| compound | space group | method | volume [Å³/atom] |
|---|---|---|---|
| rhombohedral InLiGe<sub>2</sub>O<sub>6</sub> | R3 | SevenNet-0 (machine-learned potential) | 10.2 |
| triclinic K<sub>3</sub>Rb<sub>2</sub>CsTeS<sub>2</sub>Se<sub>3</sub> | P1 | PET-MAD-S 1.6 (machine-learned potential) | 38.0 |